Calculated properties

S4 Ta1 W1 in No. 8, nanosheet, 1-layer by PBE+D3(BJ) => formation energy -0.95 eV per atom